Relaxed structures from a DFT study of the etch step (*Ge)2(*SiH)Ge• + CF4(g) → (*Ge)2(*SiH)GeF + CF3(g) (the dangling bond taking F from CF4) on Si0.5Ge0.5(100)-(2×1), with one H on each dimer atom

They can include metastable forms, forms that only their symmetry keeps from distorting, and reference structures, such as a clean host or a free molecule. Many lattices were held, and may come from another functional. Learned potentials proposed many of the starting structures, and made any amorphous part.

A slab (1 C, 4 F, 28 Ge, 23 H and 28 Si atoms, net moment 1 μB), relaxed in r2SCAN+rVV10 with the first 32 atoms held:
84
Lattice="11.0667 0 0 0 11.0667 0 0 0 27.5" pbc="T T F"
H 3.598 0.842 6.015
H 9.121 0.841 6.005
H 4.704 1.916 6.021
H 10.257 1.954 6.036
H 0.807 3.582 6.037
H 6.372 3.599 6.016
H 1.93 4.685 6.029
H 7.483 4.721 6.046
H 9.133 6.326 6.044
H 3.584 6.371 6
H 4.724 7.489 6.036
H 10.237 7.505 6.044
H 0.831 9.102 6.049
H 6.342 9.119 6.042
H 1.928 10.234 6.016
H 7.467 10.225 6.018
Ge 2.767 0 6.959
Ge 8.3 0 6.959
Si 0 2.767 6.959
Ge 5.533 2.767 6.959
Ge 2.767 5.533 6.959
Si 8.3 5.533 6.959
Si 0 8.3 6.959
Si 5.533 8.3 6.959
Si 1.383 1.383 8.343
Ge 6.917 1.383 8.343
Si 4.15 4.15 8.343
Ge 9.683 4.15 8.343
Si 1.383 6.917 8.343
Si 6.917 6.917 8.343
Ge 4.15 9.683 8.343
Ge 9.683 9.683 8.343
Si 2.722 2.809 9.672
Si 0.05 5.513 9.705
Ge 5.533 5.533 9.727
Ge 2.754 8.279 9.746
Si 8.255 8.301 9.687
Si 5.548 11.049 9.717
Ge 11.064 0.046 9.764
Ge 8.333 2.741 9.794
Ge 4.114 1.387 10.99
Ge 9.659 6.897 10.993
Si 1.363 4.123 11.132
Si 6.934 4.163 11.074
Si 1.395 9.703 11.062
Si 9.715 1.397 11.239
Ge 4.16 6.918 11.231
Ge 6.904 9.666 11.17
Ge 5.532 2.782 12.383
Si 8.27 5.541 12.378
Ge 11.049 8.325 12.367
Si 2.765 11.056 12.361
Si 0.04 2.76 12.584
Ge 2.719 5.486 12.617
Si 5.538 8.31 12.65
Ge 8.339 11.055 12.645
Si 1.457 1.284 13.828
Si 4.078 9.775 13.84
Ge 9.635 4.223 13.87
Si 6.982 6.844 13.857
Ge 1.28 6.981 13.932
Si 9.78 9.606 13.923
Ge 6.832 1.429 13.95
Ge 4.213 4.081 13.963
Si 4.987 0.448 15.12
Si 6.05 5.091 15.121
Si 10.525 6.043 15.148
Ge 8.799 7.779 15.135
Ge 2.264 8.871 15.127
Si 0.51 10.589 15.075
Ge 3.253 2.175 15.161
Ge 7.767 3.324 15.189
H 5.336 0.029 16.508
H 5.699 5.51 16.51
H 10.873 5.647 16.543
H 0.177 10.99 16.471
H 2.822 2.512 16.605
H 8.374 8.157 16.572
H 2.665 8.533 16.581
F 10.17 2.083 17.923
F 1.048 1.885 18.854
C 10.817 1.66 19.002
F 10.608 0.362 19.163
F 10.373 2.314 20.065

A slab (1 C, 4 F, 28 Ge, 23 H and 28 Si atoms, net moment 1 μB), relaxed in r2SCAN+rVV10 with the first 32 atoms held:
84
Lattice="11.0667 0 0 0 11.0667 0 0 0 27.5" pbc="T T F"
H 3.598 0.842 6.015
H 9.121 0.841 6.005
H 4.704 1.916 6.021
H 10.257 1.954 6.036
H 0.807 3.582 6.037
H 6.372 3.599 6.017
H 1.93 4.685 6.029
H 7.483 4.721 6.046
H 9.133 6.326 6.044
H 3.584 6.371 6
H 4.724 7.489 6.036
H 10.237 7.505 6.044
H 0.831 9.102 6.049
H 6.342 9.119 6.042
H 1.928 10.234 6.017
H 7.467 10.225 6.018
Ge 2.767 0 6.959
Ge 8.3 0 6.959
Si 0 2.767 6.959
Ge 5.533 2.767 6.959
Ge 2.767 5.533 6.959
Si 8.3 5.533 6.959
Si 0 8.3 6.959
Si 5.533 8.3 6.959
Si 1.383 1.383 8.343
Ge 6.917 1.383 8.343
Si 4.15 4.15 8.343
Ge 9.683 4.15 8.343
Si 1.383 6.917 8.343
Si 6.917 6.917 8.343
Ge 4.15 9.683 8.343
Ge 9.683 9.683 8.343
Si 2.723 2.808 9.672
Si 0.053 5.511 9.705
Ge 5.532 5.535 9.727
Ge 2.753 8.281 9.746
Si 8.256 8.298 9.686
Si 5.549 11.048 9.717
Ge 11.065 0.047 9.765
Ge 8.333 2.742 9.793
Ge 4.112 1.384 10.99
Ge 9.663 6.898 10.991
Si 1.366 4.122 11.134
Si 6.934 4.166 11.07
Si 1.396 9.706 11.065
Si 9.719 1.403 11.238
Ge 4.157 6.919 11.231
Ge 6.904 9.661 11.168
Ge 5.529 2.779 12.375
Si 8.273 5.546 12.372
Ge 11.049 8.328 12.369
Si 2.763 11.059 12.371
Si 0.047 2.761 12.589
Ge 2.716 5.488 12.621
Si 5.531 8.311 12.649
Ge 8.343 11.051 12.632
Si 1.456 1.284 13.844
Si 4.074 9.773 13.847
Ge 6.813 1.4 13.932
Ge 9.656 4.247 13.865
Si 6.98 6.849 13.853
Ge 1.277 6.985 13.936
Si 9.778 9.611 13.921
Ge 4.208 4.075 13.961
Si 4.985 0.442 15.132
Ge 7.74 3.337 15.088
Si 6.033 5.107 15.122
Ge 8.786 7.796 15.137
Ge 2.257 8.872 15.135
Si 0.501 10.589 15.086
Ge 3.258 2.172 15.173
Si 10.516 6.067 15.161
H 5.352 0.022 16.514
H 5.73 5.48 16.533
H 0.148 10.978 16.481
H 2.85 2.513 16.621
F 11.044 2.803 16.584
H 10.861 5.685 16.557
H 8.354 8.172 16.571
H 2.661 8.53 16.587
F 8.161 2.937 16.765
C 10.722 2.541 17.848
F 0.645 1.903 18.455
F 10.408 3.644 18.493

A slab (1 C, 4 F, 28 Ge, 23 H and 28 Si atoms, net moment 1 μB), relaxed in r2SCAN+rVV10 with the first 32 atoms held:
84
Lattice="11.0667 0 0 0 11.0667 0 0 0 27.5" pbc="T T F"
H 3.598 0.842 6.015
H 9.121 0.841 6.005
H 4.704 1.916 6.021
H 10.257 1.954 6.036
H 0.807 3.582 6.037
H 6.372 3.599 6.017
H 1.93 4.685 6.029
H 7.483 4.721 6.046
H 9.133 6.326 6.044
H 3.584 6.371 6
H 4.724 7.489 6.036
H 10.237 7.505 6.044
H 0.831 9.102 6.049
H 6.342 9.119 6.042
H 1.928 10.234 6.017
H 7.467 10.225 6.018
Ge 2.767 0 6.959
Ge 8.3 0 6.959
Si 0 2.767 6.959
Ge 5.533 2.767 6.959
Ge 2.767 5.533 6.959
Si 8.3 5.533 6.959
Si 0 8.3 6.959
Si 5.533 8.3 6.959
Si 1.383 1.383 8.343
Ge 6.917 1.383 8.343
Si 4.15 4.15 8.343
Ge 9.683 4.15 8.343
Si 1.383 6.917 8.343
Si 6.917 6.917 8.343
Ge 4.15 9.683 8.343
Ge 9.683 9.683 8.343
Si 2.724 2.808 9.673
Si 0.053 5.51 9.705
Ge 5.533 5.534 9.726
Ge 2.754 8.28 9.746
Si 8.256 8.3 9.688
Si 5.55 11.048 9.718
Ge 11.065 0.046 9.763
Ge 8.334 2.74 9.793
Ge 4.115 1.383 10.991
Ge 9.666 6.898 10.991
Si 1.366 4.123 11.134
Si 6.937 4.165 11.069
Si 1.396 9.704 11.062
Si 9.719 1.4 11.237
Ge 4.161 6.919 11.23
Ge 6.907 9.666 11.172
Ge 5.532 2.786 12.379
Si 8.27 5.547 12.37
Ge 11.052 8.326 12.368
Si 2.764 11.056 12.365
Si 0.043 2.761 12.587
Ge 2.721 5.487 12.618
Si 5.538 8.31 12.647
Ge 8.347 11.057 12.643
Si 1.459 1.284 13.837
Si 4.081 9.774 13.838
Ge 6.834 1.428 13.945
Ge 9.633 4.23 13.86
Si 6.983 6.848 13.853
Ge 1.282 6.981 13.932
Si 9.784 9.608 13.925
Ge 4.213 4.081 13.964
Si 4.994 0.446 15.116
Si 6.051 5.095 15.117
Si 10.521 6.048 15.143
Ge 8.797 7.784 15.133
Ge 2.272 8.865 15.126
Si 0.518 10.58 15.078
Ge 3.26 2.172 15.163
Ge 7.763 3.332 15.172
H 5.347 0.022 16.501
H 5.71 5.507 16.51
H 10.862 5.661 16.542
H 0.191 10.962 16.481
H 2.842 2.505 16.613
H 8.369 8.154 16.571
H 2.674 8.529 16.58
F 10.956 2.715 16.713
F 9.477 1.558 17.792
C 10.473 2.422 17.916
F 10.03 3.528 18.492
F 0.367 1.887 18.654

A slab (1 C, 4 F, 28 Ge, 23 H and 28 Si atoms, net moment 1 μB), relaxed in r2SCAN+rVV10 with the first 32 atoms held:
84
Lattice="11.0667 0 0 0 11.0667 0 0 0 27.5" pbc="T T F"
H 3.598 0.842 6.015
H 9.121 0.841 6.005
H 4.704 1.916 6.021
H 10.257 1.954 6.036
H 0.807 3.582 6.037
H 6.372 3.599 6.016
H 1.93 4.685 6.029
H 7.483 4.721 6.046
H 9.133 6.326 6.044
H 3.584 6.371 6
H 4.724 7.489 6.036
H 10.237 7.505 6.044
H 0.831 9.102 6.049
H 6.342 9.119 6.042
H 1.928 10.234 6.016
H 7.467 10.225 6.018
Ge 2.767 0 6.959
Ge 8.3 0 6.959
Si 0 2.767 6.959
Ge 5.533 2.767 6.959
Ge 2.767 5.533 6.959
Si 8.3 5.533 6.959
Si 0 8.3 6.959
Si 5.533 8.3 6.959
Si 1.383 1.383 8.343
Ge 6.917 1.383 8.343
Si 4.15 4.15 8.343
Ge 9.683 4.15 8.343
Si 1.383 6.917 8.343
Si 6.917 6.917 8.343
Ge 4.15 9.683 8.343
Ge 9.683 9.683 8.343
Si 2.724 2.809 9.674
Si 0.053 5.511 9.705
Ge 5.533 5.534 9.726
Ge 2.755 8.279 9.746
Si 8.256 8.299 9.689
Si 5.55 11.047 9.718
Ge 11.064 0.047 9.762
Ge 8.334 2.74 9.792
Ge 4.114 1.382 10.991
Ge 9.666 6.899 10.993
Si 1.368 4.126 11.135
Si 6.937 4.165 11.07
Si 1.397 9.706 11.059
Si 9.718 1.399 11.237
Ge 4.163 6.92 11.23
Ge 6.905 9.663 11.174
Ge 5.529 2.79 12.377
Si 8.268 5.547 12.373
Ge 11.052 8.331 12.366
Si 2.764 11.055 12.364
Si 0.043 2.761 12.582
Ge 2.725 5.492 12.62
Ge 8.344 11.054 12.641
Si 5.536 8.308 12.654
Si 1.456 1.285 13.829
Si 4.077 9.775 13.844
Ge 6.83 1.426 13.938
Ge 9.639 4.229 13.861
Si 6.984 6.845 13.861
Ge 1.286 6.992 13.929
Si 9.783 9.609 13.926
Ge 4.216 4.084 13.969
Si 4.991 0.45 15.116
Si 6.062 5.085 15.125
Si 10.531 6.05 15.137
Ge 8.802 7.781 15.137
Ge 2.262 8.879 15.137
Si 0.504 10.598 15.085
Ge 3.254 2.175 15.161
Ge 7.775 3.316 15.171
H 5.35 0.03 16.502
H 5.72 5.494 16.519
H 10.897 5.659 16.527
H 0.155 11.019 16.474
H 2.821 2.509 16.606
H 8.378 8.15 16.576
H 2.666 8.533 16.589
F 10.181 3.377 18.053
F 8.675 4.928 18.203
C 9.241 3.902 18.825
F 8.322 2.984 19.087
F 9.784 4.321 19.958

A slab (1 C, 4 F, 28 Ge, 23 H and 28 Si atoms, net moment 1 μB), relaxed in r2SCAN+rVV10 with the first 32 atoms held:
84
Lattice="11.0667 0 0 0 11.0667 0 0 0 27.5" pbc="T T F"
H 3.598 0.842 6.015
H 9.121 0.841 6.005
H 4.704 1.916 6.021
H 10.257 1.954 6.036
H 0.807 3.582 6.037
H 6.372 3.599 6.016
H 1.93 4.685 6.029
H 7.483 4.721 6.046
H 9.133 6.326 6.044
H 3.584 6.371 6
H 4.724 7.489 6.036
H 10.237 7.505 6.044
H 0.831 9.102 6.049
H 6.342 9.119 6.042
H 1.928 10.234 6.016
H 7.467 10.225 6.018
Ge 2.767 0 6.959
Ge 8.3 0 6.959
Si 0 2.767 6.959
Ge 5.533 2.767 6.959
Ge 2.767 5.533 6.959
Si 8.3 5.533 6.959
Si 0 8.3 6.959
Si 5.533 8.3 6.959
Si 1.383 1.383 8.343
Ge 6.917 1.383 8.343
Si 4.15 4.15 8.343
Ge 9.683 4.15 8.343
Si 1.383 6.917 8.343
Si 6.917 6.917 8.343
Ge 4.15 9.683 8.343
Ge 9.683 9.683 8.343
Si 2.724 2.809 9.673
Si 0.053 5.511 9.705
Ge 5.532 5.535 9.726
Ge 2.755 8.279 9.746
Si 8.256 8.299 9.689
Si 5.551 11.046 9.718
Ge 11.065 0.046 9.763
Ge 8.334 2.74 9.792
Ge 4.114 1.381 10.99
Ge 9.666 6.899 10.993
Si 1.367 4.126 11.134
Si 6.936 4.165 11.069
Si 1.396 9.704 11.062
Si 9.718 1.398 11.236
Ge 4.161 6.92 11.231
Ge 6.905 9.664 11.174
Ge 5.529 2.788 12.376
Si 8.268 5.547 12.371
Ge 11.053 8.328 12.37
Si 2.765 11.054 12.365
Si 0.043 2.76 12.581
Ge 2.723 5.492 12.621
Ge 8.345 11.053 12.642
Si 5.536 8.309 12.653
Si 1.458 1.285 13.829
Si 4.078 9.775 13.845
Ge 6.831 1.427 13.939
Ge 9.639 4.229 13.856
Si 6.985 6.846 13.859
Ge 1.284 6.987 13.935
Si 9.783 9.608 13.926
Ge 4.216 4.083 13.965
Si 4.991 0.451 15.117
Si 6.059 5.086 15.122
Si 10.527 6.045 15.142
Ge 8.801 7.781 15.138
Ge 2.262 8.877 15.137
Si 0.506 10.596 15.083
Ge 3.255 2.175 15.16
Ge 7.775 3.321 15.169
H 5.351 0.034 16.504
H 5.711 5.494 16.513
H 10.88 5.638 16.533
H 0.163 11.013 16.474
H 2.825 2.51 16.605
H 8.376 8.155 16.576
H 2.666 8.535 16.589
F 8.34 5.514 18.11
F 8.643 3.457 18.716
C 8.754 4.723 19.091
F 10.021 4.993 19.369
F 8.011 4.931 20.167

A slab (1 C, 4 F, 28 Ge, 23 H and 28 Si atoms, net moment 1 μB), relaxed in r2SCAN+rVV10 with the first 32 atoms held:
84
Lattice="11.0667 0 0 0 11.0667 0 0 0 27.5" pbc="T T F"
H 3.598 0.842 6.015
H 9.121 0.841 6.005
H 4.704 1.916 6.021
H 10.257 1.954 6.036
H 0.807 3.582 6.037
H 6.372 3.599 6.017
H 1.93 4.685 6.029
H 7.483 4.721 6.046
H 9.133 6.326 6.044
H 3.584 6.371 6
H 4.724 7.489 6.036
H 10.237 7.505 6.044
H 0.831 9.102 6.049
H 6.342 9.119 6.042
H 1.928 10.234 6.017
H 7.467 10.225 6.018
Ge 2.767 0 6.959
Ge 8.3 0 6.959
Si 0 2.767 6.959
Ge 5.533 2.767 6.959
Ge 2.767 5.533 6.959
Si 8.3 5.533 6.959
Si 0 8.3 6.959
Si 5.533 8.3 6.959
Si 1.383 1.383 8.343
Ge 6.917 1.383 8.343
Si 4.15 4.15 8.343
Ge 9.683 4.15 8.343
Si 1.383 6.917 8.343
Si 6.917 6.917 8.343
Ge 4.15 9.683 8.343
Ge 9.683 9.683 8.343
Si 2.724 2.808 9.674
Si 0.054 5.51 9.705
Ge 5.533 5.534 9.726
Ge 2.754 8.28 9.745
Si 8.256 8.299 9.689
Si 5.55 11.048 9.718
Ge 11.065 0.047 9.763
Ge 8.334 2.74 9.792
Ge 4.114 1.382 10.992
Ge 9.666 6.897 10.992
Si 1.366 4.123 11.136
Si 6.937 4.165 11.069
Si 1.397 9.705 11.061
Si 9.72 1.4 11.237
Ge 4.16 6.919 11.229
Ge 6.905 9.665 11.172
Ge 5.531 2.788 12.377
Si 8.271 5.544 12.373
Ge 11.053 8.328 12.367
Si 2.762 11.057 12.367
Si 0.043 2.76 12.588
Ge 2.722 5.488 12.62
Si 5.535 8.309 12.649
Ge 8.345 11.057 12.64
Si 1.457 1.284 13.84
Si 4.078 9.773 13.842
Ge 6.832 1.429 13.94
Ge 9.631 4.226 13.866
Si 6.981 6.845 13.853
Ge 1.283 6.985 13.931
Si 9.784 9.61 13.922
Ge 4.214 4.081 13.966
Si 4.995 0.447 15.114
Si 6.054 5.091 15.12
Si 10.52 6.052 15.138
Ge 8.796 7.785 15.128
Ge 2.266 8.87 15.133
Si 0.51 10.586 15.085
Ge 3.262 2.17 15.163
Ge 7.765 3.323 15.181
H 5.354 0.029 16.501
H 5.706 5.508 16.51
H 10.864 5.679 16.54
H 0.171 10.979 16.483
H 2.851 2.499 16.615
H 8.373 8.154 16.568
H 2.665 8.533 16.588
F 11.02 2.74 16.723
C 10.955 2.986 18.027
F 9.825 3.619 18.301
F 0.916 3.741 18.384
F 10.994 1.842 18.692
